DFT results

compound, system, method, remark, "binding energy with respect to atomic F (positive = exothermic binding), q = -1 → -1 [eV]", F removal energy referenced to the free atom at EF = (Ec + Ev)/2 of GaN (positive if bound) [eV], binding energy with respect to free atomic fluorine for a Fermi level at the GaN conduction-band edge (positive means favourable) [eV]
an N dangling bond (backed by three Ga) with added F near the interface of Si3N4 on the polar faces of GaN, "1.1 Å into the GaN from interface 2, the N face, (000-1), of GaN against Si3N4", HSE, "one site in one model; the site was built around H, so may be tight; a lower structure may be missing; the passivant doesn't stay bonded at the defect; the defect moves or rebonds away from this site; its depth differs with its charge; not checked against measurements", 3.07, 3.07, 4.57